crystal; symmetry; system; functional; remark; hole effective mass m_h* harmonically averaged over directions [m0]
cadmium magnesium gallium oxide (CdMgGa₄O₈); F4̄3m; -; LDA; doubtful; 2.555
lead tin phosphide (PbSnP₂); R3m; -; LDA; doubtful: the gap is so narrow that the bands may be inverted; 0.373
ordered Hf₀.₅Zr₀.₅O₂; Pmmn; -; GGA-PBE; doubtful; 1.183
Ba₂SbI; P3m1; -; GGA-PBE; doubtful; 1.503
yttrium scandium gallium nitride (YScGaN₃); P3m1; -; r²SCAN; -; 0.677
YOI; P4/nmm; -; PBE+D3(BJ); -; 0.646
Mg₂GeSiO₆; R3; +1% biaxial strain in the (0001) plane; GGA-PBE; -; 2.398
HfGeO₄; P4̄m2; -; GGA-PBEsol; doubtful; 1.549
lutetium scandium aluminum oxide (Lu₂ScAlO₆); I4/m; -; r²SCAN; doubtful; 1.340
ZnCa₂O₂Cl₂; I4/mmm; at 15 GPa; PBEsol+D3; -; 0.668
Al₂GaBN₄; Pmm2; at 2 GPa; optB88-vdW; -; 1.496
ordered Ga₀.₅Al₀.₅N; P3m1; -0.8% biaxial strain in the (0001) plane; GLLB-SC; -; 0.813
BiAlO3; R3m; -; GGA-PBE; -; 1.270
GeTiO3; Amm2; -; LDA; -; 0.608
HfTi3O8; C222; at 8 GPa; GGA-PBEsol; doubtful; 2.027
gold indium chloride (AuInCl₄); C2/m; at 2 GPa; LDA (VWN); doubtful; 2.434